First-principles data

r²SCAN run on Cu2RhSe4 in P2/m finished: ΔHf = -0.31 eV per atom